Calculated properties

r2SCAN+rVV10 predicts that WMo₂Se₄S₂ in P3m1 has a formation energy of -0.79 eV per atom.
r²SCAN predicts that Sm(OH)₂Cl in Pnma has a formation energy of -2.30 eV per atom.
r²SCAN predicts that barium neodymium beryllium oxide (BaNd₂BeO₅) in P2₁/c has a formation energy of -3.35 eV per atom.
r2SCAN+rVV10 gives Hg₂TeO₃ in Pma2 a formation energy of -0.69 eV per atom.